DFT results

Formula; Space group; Functional; Remark; E_f [eV atom⁻¹]
tetragonal LaMg₄Ge₃; P4/mmm, No. 123; vdW-DF-C09; -; -0.45
trigonal zinc titanium nitride; P3m1, No. 156; r2SCAN; -; -1.06
AuInS4; C2/m; r2SCAN; -; -0.18
tetragonal K₂BaMgP₂; P4̄m2, No. 115; HSE06; -; -0.57
rhombohedral CsGeF₃; R3c, No. 161; PBEsol; -; -2.46
tetragonal ordered Ba₀.₅Sr₀.₅W₀.₅Mo₀.₅O₄; I4̄, No. 82; LDA; doubtful: it includes the strain energy of another functional's geometry; -2.92
trigonal ZrTi₅O₃; P31m, No. 157; SevenNet-0 (machine-learned potential); -; -1.84
TiIrCoAl; F-43m; r2SCAN-L; -; -0.88